Computed values

crystal; system; method; remark; ferroelectric modulation of the electron barrier height (polarisation away from minus towards the electrode) [eV]
shorted MFM stack of RuAl(110)/o-Hf₀.₅Zr₀.₅O₂(001) (Pca21)/RuAl(110); 8 cation planes thick, ordered alloy, CsCl-type RuAl strained to fit the film, abrupt single-domain model, polarization counted from cubic fluorite, with 1/2 N added for each outermost cation at its top interface, at the top electrode; PBEsol with a finer k-mesh on r2SCAN+rVV10 geometries; "the same calculation in r2SCAN+rVV10 missed its lab check; includes any change in the interface's bonding"; 0.33
short-circuited TiN(111)/Hf₀.₅Zr₀.₅O₂(001)/TiN(111) capacitor with a polar Pca2_1 film and Ti-terminated electrodes; 8 cation planes thick, ordered alloy, rock-salt TiN strained to fit the film, abrupt single-domain model, polarization counted from cubic fluorite, with Ti in place of all the outermost cations at its top interface, at the bottom electrode; PBEsol on r2SCAN+rVV10 geometries; "the same calculation in r2SCAN+rVV10 missed its lab check; sensitive to spin; electrons in the film probably pin an interface's barrier; includes any change in the interface's bonding"; 0.41
short-circuited Mo(110)/wurtzite Al₀.₆₇Sc₀.₃₃N(0001)/Mo(110) capacitor; 8 cation planes thick, ordered alloy with zigzag chains of the rarer cation, bcc Mo strained to fit the film, abrupt single-domain model, with Al in place of all the outermost cations at its top interface, at the top electrode; PBEsol with a finer k-mesh on r2SCAN+rVV10 geometries; "the same calculation in r2SCAN+rVV10 missed its lab check; includes any change in the interface's bonding"; -0.34
shorted MFM stack of ZrN(110)/o-Hf₀.₅Zr₀.₅O₂(001) (Pca21)/ZrN(110); 8 cation layers, ordered alloy, rock-salt ZrN strained to match the film, abrupt interfaces, single domain, polarization referenced to cubic fluorite; LDA on r2SCAN+rVV10 geometries; "the same calculation in r2SCAN+rVV10 missed its lab check; the electrode is strained by up to 6.4%; an electrode reconstructed; includes any change in the interface's bonding"; 0.22